Simulation summary

compound & symmetry & system & functional & remark & result & expt. \\
\hline
Ta2Ni3Al & P63/mmc & - & GGA-PBEsol & - & average DOS within approximately ±0.4 eV of the Fermi level 1.162 states/eV per atom; G$_{VRH}$ 108.3 GPa; VRH-averaged elastic modulus E 279.2 GPa; elastic constant C$_{11}$ 381.8 GPa; elastic constant C$_{12}$ 133.8 GPa; elastic constant C$_{13}$ 137.6 GPa & - \\
GaI$_{2}$ (gallium(II) iodide) & Cm & - & r2SCAN+rVV10 & - & a 8.332 angstrom; unit-cell edge length b 10.11 angstrom; cell parameter along the c axis 7.058 angstrom & - \\
RuNi5 & Pmmn & (010) surface, 7.5 Å film & r2SCAN+rVV10 & - & magnetization M 0.9 μB/atom & - \\
CrB-type tungsten monoboride & - & point defect $\mathrm{Al_{B}}$, 1 in 14 & r2SCAN+SOC & - & average DOS within approximately ±0.4 eV of the Fermi level 0.359 states/eV per atom & - \\
(110) Cu$_{2}$SnS$_{2}$Se surface & Cmc2$_{1}$ & 11.6 Å film & r2SCAN+SOC & - & calculated smallest valence-to-conduction band gap at the same k-point 0.231 eV & - \\
RuPdGa$_{2}$ & - & thin film exposing the (110) face, about 9 Å thick, with In for the outermost Ga & rev-vdW-DF2 & - & calculated electronic band gap 0.0 eV & - \\
Ti$_{2}$Al & I4/mmm & neutral point defect $\mathrm{H_{i}}$, 27-atom cell, Ti-rich & vdW-DF3-opt2 & doubtful: it includes the strain energy of another functional's geometry & defect formation energy -0.7 eV & - \\
Ta2W3Mo4 & P-3m1 & - & GGA-PBEsol & - & a 4.466 angstrom; cell parameter along the c axis 8.266 angstrom & - \\
Fe$_{3}$Si$_{4}$ & C2/m & - & GGA-PBEsol & - & separation of the closest pair of atoms 2.268 angstrom & - \\
RbK3ZnP2 & R3m & - & rSCAN & doubtful: it includes the strain energy of another functional's geometry & formation energy -0.5 eV per atom & - \\
1T-silicon ditelluride & - & point defect $\mathrm{I_{Te}}$, 1 in 36 & rVV10 & - & substitution energy E$_{sub}$ -0.9 eV & - \\
La$_{2}$Pt$_{3}$Zn$_{4}$In & P$\bar{4}$m2 & neutral point defect $\mathrm{La_{i}}$, 30-atom cell, from the pure elements & PET-OMat-S (machine-learned potential) & - & defect formation energy 2.8 eV & - \\
Ni$_{2}$Sn$_{3}$ & - & thin film exposing the (0001) face, about 12 Å thick, with Al for the outermost Sn & LDA & - & work function Φ 4.4 eV & - \\
Ga4Al3P2As5 & R3m & Fe substituting for Ga (site 3 of 4), 1 in 12 & r²SCAN & - & a 3.968 angstrom; cell parameter along the c axis 68.03 angstrom; mean distance between the dopant and its 4 nearest neighbours 2.420 angstrom; relative change in mean atomic volume -0.051 % & - \\
(100) CaFeSn$_{3}$ surface & I4mm & 9.4 Å film & r²SCAN & doubtful: the cells may differ in a second way, such as a distortion that only some of them made, so their differences needn't come from the stated change & work function Φ 4.0 eV & - \\
Pt3Cu2 & P4/m & (110) surface, 12.9 Å film & HSE & - & calculated electronic band gap 0.0 eV & - \\
Cd2HgSSe2 & Cmc21 & (100) surface, 12.8 Å film & Stillinger-Weber (force field) & - & E$_{surf}$ 0.8 J/m² & - \\
BeP$_{2}$ (beryllium diphosphide) & P2$_{1}$/c & (001)-oriented surface, 6.9 Å film & rSCAN & doubtful: it includes the strain energy of another functional's geometry & E$_{surf}$ 1.1 J/m² & - \\
Heusler NbCo2Al & Fm-3m & Mg substituting for Co, 6.25% Mg & MS-B86bl & - & average DOS within approximately ±0.4 eV of the Fermi level 0.243 states/eV per atom; spin polarisation of the electronic states near the Fermi level 74.99 %; total magnetization of the cell 15 μ_B; largest atomic spin magnetic moment 1.233 μ_B & - \\
(100) NbSn$_{2}$ surface & I4/mmm & 3.6 Å film & HSE & - & calculated electronic band gap 0.0 eV & bulk NbSn2 (Fddd): band gap 0 eV (a metal, no gap) \\
(0001) TaCo$_{2}$Ni surface & R$\bar{3}$m & 12.3 Å film & PBEsol+DMFT & - & calculated electronic band gap 0.0 eV & - \\
2H beta-gallium(II) selenide & - & point defect $\mathrm{Ir_{Ga}}$, 1 in 16 & r2SCAN+D3(BJ) & - & a 3.769 angstrom; cell parameter along the c axis 15.92 angstrom; mean distance between the dopant and its 4 nearest neighbours 2.380 angstrom; relative change in mean atomic volume -0.530 % & - \\
chalcopyrite CuAlSe2 & I-42d & B substituting for Al, 1 in 8 & HSE & - & substitution energy E$_{sub}$ 2.6 eV & - \\
(100) ScRu$_{2}$P$_{2}$ surface & I4/mmm & 7.9 Å film & HISS & doubtful: it includes the strain energy of another functional's geometry & E$_{surf}$ 2.3 J/m² & - \\